Compound	Case	Functional	Remark	Result
atomic H adsorbed on Al-terminated θ-CuAl2(001) precovered with 2.7 (Cp) per nm²	slab area 1.83 × 10⁻¹⁴ cm² per cell	rev-vdW-DF2	-	shortest adsorbate-to-substrate H–Al bond distance 1.75 Å
SiH4 on amorphous Al2O3 with fluorine at 7.2 per nm²	adsorbed without dissociation, 0.90/nm²	r2SCAN+rVV10	one small patch, and a learned potential made the glass; the surface is metastable, as it has a lower form	shortest H(adsorbate)-Al(surface) bond length 1.98 Å; maximum change in Si–H bond length upon adsorption 0.032 Å
atomic H adsorbed on Al/Ir-terminated IrAl(110) precovered with 3.9 Al per nm²	1.02 nm² cell	rev-vdW-DF2	-	shortest adsorbate-to-substrate H–Al bond distance 1.60 Å
atomic H adsorbed on Al/Sc-terminated Al3Sc(111) precovered with 13.8 N per nm²	1.16 nm² cell	rev-vdW-DF2	the surface itself rearranges; the layer rearranges into a lower form than its reference; the layer is metastable	shortest adsorbate-to-substrate H–Al bond distance 1.78 Å